Simulation summary

According to GGA-PBE, TiIn$_{3}$O$_{6}$ (space group No. 146) has a density of 6.336 g/cm³, a mean distance to the nearest neighbour of 2.076 Å, a lattice constant a of 5.515 Å, a lattice constant c of 14.57 Å, a mean distance from Ti to its 6 nearest neighbours of 2.047 Å and a mean distance from In to its 6 nearest neighbours of 2.260 Å.